Calculated properties

Compound	System	Method	Remark	Lowest deposition temperature within the ALD window, scanned from 50 to 400 °C [°C]
Rh thermal ALD on Rh(211) with an (EtCp)Rh(cod)–N₂H₄ pulse sequence	doses: 10 Pa for 2 s then 100 Pa for 10 s, with 5 s purges, cod: 1,5-cyclooctadiene	a mean-field microkinetic model on rev-vdW-DF2 (worse than guessing on published processes)	this model missed its lab check; every site acts as a step edge in the model; the precursor already loosens a ligand as it lands; the model has no sink for the precursor's carbon, so any that stays limits growth; rests on which adsorbates are assumed to crowd each other; the precursor may go on decomposing, so the real window may end far lower; the film may be impure	350
thermal ALD of Cu on Cu(111) from [Cu(Me-amd)]2, then HI, then H2	doses: 10 Pa for 2 s then 100 Pa for 10 s then 100 Pa for 10 s, with 5 s purges, Me-amd: N,N'-dimethylacetamidinate	a mean-field microkinetic model on optB88-vdW//rev-vdW-DF2 (worse than guessing on published processes)	this model missed its lab check; the precursor already loosens a ligand as it lands; the model has no sink for the precursor's carbon, so any that stays limits growth	100